Q: What does ωB97M-V/C-PCM//B3LYP-D4 give for the Si(OH)3-OB(OH)2 + HF reaction in water (Si–O cleavage, borosilicate glass cluster model) (3 extra explicit H2O, [etchant] = 1 M, associative pathway) (remark: this method missed its lab check; in ωB97M-V/SMD it lies below a neighboring minimum, so is no barrier from that side)?
A: The TS2 free energy referenced to the free reactants (H-transfer step, T = 25 °C) is 30.2 kJ mol⁻¹ and the G_rel of the 3rd TS (Si-O bond-breaking step, T = 25 °C, zero at isolated reactants) is 29.2 kJ mol⁻¹.

Q: What does ωB97M-V/C-PCM//B3LYP-D4 give for Si–N bond cleavage by HF together with H3O⁺ in the silicon nitride cluster model Si(NHSiH3)2(NH2)-NH2 in aqueous solution (3 additional explicit water molecules, 1 M preassociated etchant, associative pathway) (remark: this method missed its lab check; in ωB97M-V/SMD it lies below a neighboring minimum, so is no barrier from that side)?
A: The TS2 free energy vs. free reactants (2 H transfers, 25 °C) is -58.3 kJ mol⁻¹.

Task: estimate the LC-ωPBE-D3(BJ)/SMD//B3LYP-D4 result for Si–N bond cleavage by H3PO4 at Si(NH2)2-NH in the Si(NH2)2NH(SiH2NH) ring (silicon nitride cluster model) in aqueous solution (3 extra explicit H2O, [etchant] = 1 M, associative pathway) (remark: this method missed its lab check; in ωB97M-V/SMD it lies below a neighboring minimum, so is no barrier from that side).
Answer: TS2 free energy vs. free reactants (2 H transfers, 25 °C) -45.3 kJ mol⁻¹

Task: estimate the PBE0-D3(BJ)/SMD//B3LYP-D4 result for Si–Sn bond oxidation in Si(OH)3-SnH3 (SiGeSn model cluster) by aqueous HO2⁻ (stepwise oxidative pathway, 1 M etchant, 3 added explicit waters) (remark: this method missed its lab check; in ωB97M-V/SMD it lies below a neighboring minimum, so is no barrier from that side).
Answer: ΔG(TS2) vs. separated reactants (Sn–O forming, Si–Sn and O–O breaking, H transfer, 25 °C) -7.1 kJ mol⁻¹

Q: What does DLPNO-CCSD(T)/CBS//B3LYP-D4 plus ωB97M-V/SMD solvation give for aqueous-phase scission of the silicon–oxygen bond in Si(OH)2F-OSiH3 (a molecular model for SiO2) by HF (3 extra explicit H2O, [etchant] = 1 M, associative pathway) (remark: this method missed its lab check; in ωB97M-V/SMD it lies below a neighboring minimum, so is no barrier from that side)?
A: The TS2 free energy referenced to the free reactants (H-transfer step, T = 25 °C) is 40.5 kJ mol⁻¹.

Q: What does LC-ωPBE-D3(BJ)/SMD//B3LYP-D4 give for the hydrolysis of the Si-Si bond in SiH2(OH)-SiF3 (a cluster model of silicon) in aqueous solution (associative pathway in pure water, 3 extra explicit H2O) (remark: this method missed its lab check; in ωB97M-V/SMD it lies below a neighboring minimum, so is no barrier from that side)?
A: The TS2 free energy referenced to the free reactants (H-transfer step, T = 25 °C) is 45.5 kJ mol⁻¹, the Gibbs energy of the third transition state relative to the separated reactants (Si-Si breaks, 25 °C) is 61.7 kJ/mol and the Gibbs free energy of the fourth transition state (2 H transfers) relative to the separated reactants at 25 °C is 34.9 kJ mol⁻¹.

Q: What does LC-ωPBE-D3(BJ)/SMD//B3LYP-D4 give for the aqueous cleavage of the Si-N bond of Si(OH)-NH at a corner of the cage Si4(NH)6, whose other corners bear H (a cluster model of silicon nitride) by acid hydrolysis with H3O⁺ (3 extra explicit H2O, [etchant] = 1 M, associative pathway) (remark: this method missed its lab check; in ωB97M-V/SMD it lies below a neighboring minimum, so is no barrier from that side)?
A: The ΔG_TS2 (Si-N breaking + H transfer, T = 25 °C, relative to the free reactants) is -15.1 kJ mol⁻¹.

Task: estimate the ωB97M-V/SMD//B3LYP-D4 result for the aqueous cleavage of the Si-Si bond of SiH3-SiH3 (a cluster model of silicon) by HO2⁻ (keeping its O-O bond) (3 extra explicit H2O, [etchant] = 1 M, associative pathway) (remark: this method missed its lab check; no saddle was found, so a constrained structure stands in for it).
Answer: ΔG(TS2, Si–Si cleavage) vs. separated reactants at 25 °C 50.3 kJ mol⁻¹

Q: What does ωB97M-V/SMD//B3LYP-D4 give for the aqueous oxidation of the Ge-H bond of GeH(SiH3)(OH)-H (a cluster model of SiGe) by HO2⁻ (3 further explicit waters, etchant at 1 mol/L, multistep oxidation) (remark: this method missed its lab check; probably too high, as this functional overestimates saddles with a long O-O bond)?
A: The Gibbs energy at 25 °C of the 2nd TS (forming bond H–O, breaking bonds Ge–H and O–O) minus that of the separated reactants is 113.7 kJ mol⁻¹.

Task: estimate the ωB97M-V/SMD//B3LYP-D4 result for HF2⁻-mediated Si–O bond breaking with NH4⁺ participation in the SiO2 model compound Si(OH)2F-OSi(OH)3 in water (3 additional explicit water molecules, 1 M preassociated etchant, associative pathway) (remark: this method missed its lab check; in ωB97M-V/SMD it lies below a neighboring minimum, so is no barrier from that side).
Answer: TS2 free energy vs. free reactants (2 H transfers, 25 °C) 39.0 kJ mol⁻¹

Task: estimate the r²SCAN-D4/SMD//B3LYP-D4 result for acid hydrolysis of the Si–O bond in the SiO2 cluster model Si(OH)3-OSi(OH)3 by aqueous H3O⁺ (4 extra explicit H2O, [etchant] = 1 M, associative pathway) (remark: this method missed its lab check; in ωB97M-V/SMD it lies below a neighboring minimum, so is no barrier from that side; probably too high, as the hydronium must stay beside the bond).
Answer: TS2 free energy referenced to the free reactants (H-transfer step, T = 25 °C) 66.3 kJ mol⁻¹

Task: estimate the ωB97M-V/C-PCM//B3LYP-D4 result for the aqueous cleavage of the Si-O bond of Si(OH)3-OSi(OH)F2 (a cluster model of SiO2) by HF with H3O⁺ (3 further explicit waters, etchant at 1 mol/L, its parts already together, associative path) (remark: this method missed its lab check; in ωB97M-V/SMD it lies below a neighboring minimum, so is no barrier from that side).
Answer: TS2 free energy referenced to the free reactants (H-transfer step, T = 25 °C) 30.4 kJ mol⁻¹